* VTe2 (P63/mmc): r2SCAN+rVV10 states at Fermi level with spin-orbit coupling 0.43 per eV per atom
* Bi4SeS2 (R-3m): r2SCAN+rVV10 states at Fermi level with spin-orbit coupling 0.10 per eV per atom
* CeSb (#123): r2SCAN+rVV10 states at Fermi level with spin-orbit coupling 0.71 per eV per atom
* KGaBiH (P3m1): r2SCAN+rVV10 states at Fermi level with spin-orbit coupling 0.004 per eV per atom
* laitakarite (Bi₄Se₃) (#166): r2SCAN+rVV10 states at Fermi level with spin-orbit coupling 0.07 per eV per atom
* Ba₂Zn₂I (#166): r2SCAN+rVV10 states at Fermi level with spin-orbit coupling 0.63 per eV per atom
* TiFePtZn (#216): r2SCAN meta-GGA states at Fermi level with spin-orbit coupling 0.33 per eV per atom
* Sr₈Bi₅S (#82): r2SCAN+rVV10 states at Fermi level with spin-orbit coupling 0.39 per eV per atom
* rock-salt NpAs: r2SCAN meta-GGA states at Fermi level with spin-orbit coupling 0.18 per eV per atom
* GeBi₂Po₄ (#166): r2SCAN+rVV10 states at Fermi level with spin-orbit coupling 0.10 per eV per atom
* CrSb₂ (#2): r2SCAN meta-GGA states at Fermi level with spin-orbit coupling 0.17 per eV per atom
* Bi₄Te₅Se (#12): r2SCAN+rVV10 states at Fermi level with spin-orbit coupling 0.19 per eV per atom
* Sr₆RuIr₂O₁₂ (#12): r2SCAN meta-GGA states at Fermi level with spin-orbit coupling 0.21 per eV per atom
* La₂Ir (#36): r2SCAN meta-GGA states at Fermi level with spin-orbit coupling 0.63 per eV per atom
* Ca₅Si₂Bi₂ (#64): r2SCAN+rVV10 states at Fermi level with spin-orbit coupling 0.63 per eV per atom
* Na3Tl3IrO8 (R-3m): r2SCAN meta-GGA states at Fermi level with spin-orbit coupling 0.10 per eV per atom